{"compound": "BiGaSr₄", "space_group": "C2/c", "system": "point defect Ge_Bi, substitution level 1/4", "method": "DFT (PBEsol)", "ΔE_sub [eV]": 0.92}
{"compound": "VWTa₂S₈", "space_group": "P-6m2", "system": "point defect Bi_Ta, substitution level 1/6", "method": "r2SCAN meta-GGA", "remark": "doubtful: it includes the strain energy of another functional's geometry", "ΔE_sub [eV]": 5.46}
{"compound": "CrSc₆Te₂", "space_group": "P-62m", "system": "point defect S_Te, substitution level 1/6", "method": "HSE06 hybrid DFT", "ΔE_sub [eV]": -0.30}
{"compound": "Sc₄SbTe₃", "space_group": "C2/m", "system": "point defect Se_Te (site 1 of 2), substitution level 1/18", "method": "DFT-LDA", "remark": "doubtful: it includes the strain energy of another functional's geometry", "ΔE_sub [eV]": -0.79}
{"compound": "chalcopyrite GaCuSe₂", "system": "point defect Mo_Ga, substitution level 1/8", "method": "SevenNet-l3i5+D3(BJ) (machine-learned potential)", "ΔE_sub [eV]": 2.27}
{"compound": "W3MoS7Se", "space_group": "Pm", "system": "Cl substituting for S (site 6 of 7), 1 in 28", "method": "rVV10", "ΔE_sub [eV]": 1.45}
{"compound": "TaRb₂F₂Br₄", "space_group": "C2/m", "system": "point defect Cl_Br (site 2 of 2), substitution level 1/16", "method": "r2SCAN+SOC", "remark": "doubtful: it includes the strain energy of another functional's geometry", "ΔE_sub [eV]": -0.41}
{"compound": "AlLuB₂O₆", "space_group": "R-3", "system": "point defect Sn_Al, substitution level 1/4", "method": "HSE06 hybrid DFT", "ΔE_sub [eV]": 6.60}
{"compound": "Sc₄AsSbBi₂", "space_group": "P2/m", "system": "point defect Te_Sb, substitution level 1/4", "method": "DFT-LDA", "remark": "doubtful: it includes the strain energy of another functional's geometry", "ΔE_sub [eV]": -0.69}
{"compound": "Ti₅MgN₆", "space_group": "C2/m", "system": "point defect Mo_Ti (site 3 of 3), substitution level 1/15", "method": "PET-OMAD-S (machine-learned potential)", "ΔE_sub [eV]": 2.93}
{"compound": "Ca3Pt4Zn7", "space_group": "P-1", "system": "Mg substituting for Zn (next to 3 Pt and 5 Zn), 1 in 14", "method": "vdW-DF2", "remark": "doubtful: it includes the strain energy of another functional's geometry", "ΔE_sub [eV]": -0.52}
{"compound": "Cu3Au-type Ir₃Ti", "system": "point defect Cu_Ir, substitution level 1/24", "method": "MACE-MPA-0 (machine-learned potential)", "ΔE_sub [eV]": 0.81}
{"compound": "PtCaSb", "space_group": "Pnma", "system": "point defect Bi_Sb, substitution level 1/8", "method": "r2SCAN+SOC", "remark": "doubtful: it includes the strain energy of another functional's geometry", "ΔE_sub [eV]": 0.78}
{"compound": "Sn₄TaTi", "space_group": "I4/mcm", "system": "point defect Mo_Ti, substitution level 1/4", "method": "r2SCAN meta-GGA", "ΔE_sub [eV]": 1.21}
{"compound": "Y₈C₃NS₄", "space_group": "R-3m", "system": "point defect Te_S (site 2 of 2), substitution level 1/8", "method": "HSE06 hybrid DFT", "ΔE_sub [eV]": 2.44}
{"compound": "Gd3InO6", "space_group": "R-3", "system": "Zr substituting for In (site 2 of 2), 1 in 4", "method": "MACE-MPA-0 (machine-learned potential)", "ΔE_sub [eV]": -4.54}
{"compound": "D03 GaFe₃", "space_group": "Fm-3m", "system": "point defect Pb_Ga, substitution level 1/8", "method": "SevenNet-0 (machine-learned potential)", "ΔE_sub [eV]": 2.94}
{"compound": "Pd4Ni2Ge2Si", "space_group": "Amm2", "system": "Ir substituting for Pd (site 1 of 3), 1 in 16", "method": "DFT (PBEsol)", "ΔE_sub [eV]": 0.76}
{"compound": "V₂Nb₃C₂N₃", "space_group": "P3m1", "system": "point defect Zr_Nb (site 1 of 3), substitution level 1/12", "method": "PET-OMAD-S (machine-learned potential)", "ΔE_sub [eV]": 0.38}
{"compound": "HgIn4P4S", "space_group": "R3m", "system": "Se substituting for S, 1 in 4", "method": "BEEF-vdW", "remark": "doubtful: it includes the strain energy of another functional's geometry", "ΔE_sub [eV]": 0.11}
{"compound": "MnHf", "space_group": "Fd-3m", "system": "point defect Ta_Hf, substitution level 1/12", "method": "r2SCAN+rVV10", "remark": "doubtful: it includes the strain energy of another functional's geometry", "ΔE_sub [eV]": -0.84}
{"compound": "Zn₄KP₃", "space_group": "R-3m", "system": "point defect As_P (6-fold site), substitution level 1/12", "method": "r2SCAN meta-GGA", "ΔE_sub [eV]": 0.03}
{"compound": "ZrTe", "space_group": "P-6m2", "system": "point defect Hf_Zr, substitution level 1/18", "method": "r2SCAN meta-GGA", "ΔE_sub [eV]": 0.56}
{"compound": "PdCs₂SeTe", "space_group": "Cm", "system": "point defect Bi_Te, substitution level 1/7", "method": "PET-OMat-S (machine-learned potential)", "ΔE_sub [eV]": 1.52}